First-principles data

compound, symmetry, system, theory, remark, result
"aqueous Si(OSiH3)3-OH + F⁻ reaction (Si–O cleavage, SiO2 cluster model)", -, "3 additional explicit H₂O, etchant at 1 mol L⁻¹, associative reaction path", ωB97M-V/C-PCM//B3LYP-D4, this method missed its lab check; the change with temperature is unreliable, log10 of the Eyring rate constant per bond (s⁻¹) at 80 °C and 1 M etchant -2.3
amorphous oxide of In and Zn in the atomic ratio 1:5, -, "Zn atom (bonded to 4 O at 1.92 to 2.44 Å), no defects, quench #3", r2SCAN with semicore states, such values missed their lab check; a learned potential made the glass, ⁶⁷Zn C_Q 43.2 MHz
monoclinic ZrO2, P21/c, "Pt on Zr's site, charge +1, spin 1/2, about C1 symmetry, nucleus: O with 3 Zr at 2.03 to 2.18 Å, 3.01 Å from the atom with the most spin", DD-PBE0 on HSE06 geometries, -, ¹⁷O isotropic hyperfine coupling constant -2.17 MHz; anisotropic part b of the ¹⁷O hyperfine interaction (A∥ = a_iso + 2b) -2.83 MHz; oxygen-17 quadrupole coupling constant (QCC) -0.89 MHz; net spin within the atom's Voronoi cell 0.015 electrons
perovskite SrZrO3 with 1 Ca substituting for Zr and 1 O vacancy per 8 formula units, -, "zero-stress geometry in P1, lowest-energy atomic arrangement found, axes chosen so that apc ≤ bpc ≤ cpc", PBEsol, "the same calculation in r2SCAN+rVV10 missed its lab check; the cell is polar, so this may be a frozen ferroelectric's response", soft-mode frequency along the a axis 38 cm-1; b-axis soft-mode frequency 52 cm-1; polar soft-mode frequency ωSM along c 202 cm-1; proportion of the ionic dielectric response along a arising from the soft phonon 0.34; ratio of the soft-mode dielectric strength to the ionic permittivity along b 0.11; ratio of the soft-mode dielectric strength to the ionic permittivity along c 0.07
amorphous In-Ga-Zn-O (In:Ga:Zn = 3:2:1), -, "O atom (bonded to 4 In; 3.26 Å from the defect) at an O vacancy with one H 2.4 Å away (charge -1; as H on metal; the missing O was bonded to 1 In, 1 Ga and 2 Zn; the metals nearest to the vacant site are In at 1.7 Å, In at 1.9 Å, Ga at 2.5 Å, In at 2.5 Å and In at 3.4 Å)", r²SCAN, "such values missed their lab check; a learned potential made the glass; it may ionize in a larger cell; metals trap two of the electrons, and in HSE06 such forms are almost never as stable as charge +1", ¹⁷O quadrupole coupling constant (C_Q) -1.81 MHz; electric field gradient asymmetry parameter 0.28
gaseous SeH(OiPr), -, name: hydrido(isopropoxo)selenium, binary-encounter-Bethe (BEB) theory on G0W0 levels//ωB97X-D3(BJ), not checked against measurements, ⟨σ_ion v⟩ for Maxwellian electrons at kT_e = 2 eV 4.3e-16 m³/s; ⟨σ_ion v⟩ for Maxwellian electrons at kT_e = 3 eV 3.3e-15 m³/s; ⟨σ_ion v⟩ for Maxwellian electrons at kT_e = 5 eV 2.1e-14 m³/s; ⟨σ_ion v⟩ for Maxwellian electrons at kT_e = 10 eV 1.1e-13 m³/s
ferroelectric orthorhombic HfO2, -, "Y_{Hf}-Mg_{Hf} associate, minimum-energy configuration at every charge state", HSE06, not checked against measurements, "trace of the relaxation volume tensor for q = -1, EF at the VBM 7.5 Å3; relaxation volume ΔV_rel of the -1 charge state, Fermi energy at the conduction band edge 6.1 Å3; rate of change of the formation energy with equibiaxial tensile strain in (001), charge -1, Fermi level at the top of the valence band -56 meV/%; rate of change of formation energy with axial tensile strain, stress applied along [100] only, charge -1, electron chemical potential at the valence band maximum 66 meV/%"
homogeneous gas-phase protolytic reaction between Si(NH2)(OCH3)3 and NH3 producing Si(NH2)2(OCH3)2 and CH3OH, -, -, transition-state theory with Eckart tunneling on ωB97M-V//ωB97X-D3(BJ), this method missed its lab check on rates, "log10 rate constant (cm3 molecule-1 s-1, 100 °C, high-P limit) -29.9; log10 rate constant (cm3 molecule-1 s-1, 200 °C, high-P limit) -26.7; log10 rate constant (cm3 molecule-1 s-1, 300 °C, high-P limit) -24.6; log10 rate constant (cm3 molecule-1 s-1, 400 °C, high-P limit) -23.0"
TiSi2O6 in non-crystalline form, -, "one H2O molecule, at one cell's bottleneck, in a ring of 4 Ti, 5 Si and 9 O atoms, centred 1.92 Å from the nearest atom of the undisturbed glass, closest contact H to O 2.21 Å", PBE0-D3(BJ) on r2SCAN+rVV10 geometries, not checked against measurements; a learned potential made the glass; a lower path may be missing, "bottleneck energy of the easiest permeation path through the glass, relative to the permeant in vacuum 0.08 eV; overall diffusion barrier along the optimal minimum-energy path (MEP) through the glass, referenced to the lowest-energy site 1.40 eV"
amorphous SnO2, -, "one H2 molecule, at one cell's bottleneck, in a ring of 5 Sn and 5 O atoms, centred 1.66 Å from the nearest atom of the undisturbed glass, closest contact H to O 1.70 Å", PBE0-D3(BJ) on r2SCAN+rVV10 geometries, "not checked against measurements; a learned potential made the glass; for the intact gas, which may also react with the glass", "bottleneck energy of the easiest permeation path through the glass, relative to the permeant in vacuum 1.29 eV; overall diffusion barrier along the optimal minimum-energy path (MEP) through the glass, referenced to the lowest-energy site 1.20 eV"
TiSi2, "Cmcm, No. 63", "Bi diffusion via vacancies, replacing silicon, paired with a silicon vacancy, axes a < c < b, rich limits from the pure elements or spontaneous vacancy formation, competing compounds not considered", optB86b-vdW on r2SCAN geometries, the same calculation in r2SCAN missed its lab check; diffusion in real samples may be far faster, "Ea for diffusion, equilibrium cv, Ti-rich 0.21 eV; Ea for diffusion, equilibrium cv, Si-rich 1.06 eV"
MgZn7Se8, F-43m, "interstitial C, an ordered alloy, with the pure elements as reservoirs", HSE06, a lower state may be missing; not checked against measurements, "defect formation energy at mid-gap 5.73 eV; stable charge state q at midgap EF 0.00 e; defect formation energy ΔHD,q (q = +3, EF = EV) 3.92 eV; defect formation energy ΔHD,q (q = +2, EF = EV) 4.10 eV; defect formation energy ΔHD,q (q = +1, EF = EV) 4.68 eV; defect formation energy ΔHD,q (q = 0, EF = EV) 5.73 eV"